{"compound": "H-covered Si(111) (one H on each first-layer Si) after incorporating 5.2 HF units per nm² of surface", "system": "recoil ejection of H from the surface, kick along the outward normal to the H atom, which has 1 H-Si bond to the surface and lies 1.44 Å below the highest atom, 1.15 nm² cell at 0 K", "method": "DFT-r2SCAN", "remark": "Bader's method divides the host's own bonds unreliably", "mean Bader charge of the Si bonded to it (before the kick) [e]": 1.58}